Calculated properties

r2SCAN + SOC + Boltzmann transport with a constant mean free path predicts that Nb5GaSn2 [I4/mcm, tetragonal] (r2SCAN structure) (remark: not checked against measurements) has a transverse orbital magnetoresistance Δρ/ρ (averaged over three axes, with field times mean free path at 100 T nm) of 3.5 %, a transverse orbital magnetoresistance Δρ/ρ (averaged over three axes, with field times mean free path at 1000 T nm) of 70 %, a longitudinal orbital magnetoresistance Δρ/ρ (averaged over three axes, with field times mean free path at 100 T nm) of 1.4 % and a longitudinal orbital magnetoresistance Δρ/ρ (averaged over three axes, with field times mean free path at 1000 T nm) of 20 %.
r2SCAN predicts that an O atom (bonded to 2 Ga and 1 Zn; 2.48 Å from the defect) at an O vacancy (charge +2; the missing O was bonded to 2 In and 1 Ga; nearest metals In at 2.3 Å, In at 2.3 Å, Ga at 2.4 Å, Zn at 2.6 Å and Zn at 3.4 Å) in a-InGaZnO (In:Ga:Zn = 4:2:3) (remark: such values missed their lab check; a learned potential made the glass) has a quadrupole coupling C_Q of ¹⁷O of 4.11 MHz and a field-gradient asymmetry η of 0.46.
PBEsol + Kubo-Greenwood predicts that a random distribution of cobalt vacancies in CoAl [Pm-3m, cubic] (2.8 per 100 lattice sites, or 6% of the Co sites, atoms at rest, averaged over directions) (remark: not checked against measurements; the extrapolation to zero broadening is over 20% unsure) has a residual resistivity of 41.1 μΩ cm and a residual resistivity per defect concentration of 15 μΩ cm per % of sites.
B2GP-PLYP-D3(BJ)//ωB97X-D3(BJ) gives gaseous OsS3⁻ (doublet, anion of: osmium trisulfide) an electronic energy of the quartet relative to the doublet of 0.78 eV.
ωB97M(2)//PBE0-D3(BJ) gives the gas-phase reaction WF5I → WF5 + I a bond dissociation enthalpy at 298 K of 172.7 kJ/mol.
binary-encounter-Bethe (BEB) theory on Hartree-Fock orbitals with an ωB97M-V threshold gives gaseous CF3COF (name: trifluoroacetyl fluoride) (remark: not checked against measurements) a total electron-impact ionization cross section at 15 eV of 0.0916 Å², a total electron-impact ionization cross section at 20 eV of 0.504 Å², a total electron-impact ionization cross section at 30 eV of 2.52 Å², a total electron-impact ionization cross section at 50 eV of 5.26 Å², a total electron-impact ionization cross section at 70 eV of 6.58 Å² and a total electron-impact ionization cross section at 100 eV of 7.30 Å².
r2SCAN with HSE06 band edges gives a tungsten interstitial in t-ZrO2 (in the growth that favours it most, with chemical potentials relative to the elements of 0 eV for W) (remark: a lower state may be missing; not checked against measurements) a formation energy with Fermi level at valence band top (charge +3) of -5.65 eV and a formation energy with Fermi level at valence band top (charge +2) of -2.80 eV.
PBEsol gives N-doped rutile TiO2 with 1 N replacing O and 1 interstitial H per 16 formula units (lowest arrangement found, stress-free, space group Cm, the ideal rutile cell's axes a ≤ b) (remark: the same calculation in PBEsol on the r2SCAN+rVV10 structure missed its lab check; the rutile cell can't hold a distortion that may lower it) an optical permittivity along a of 7.27, an optical permittivity along b of 7.33 and an optical permittivity along c of 8.74.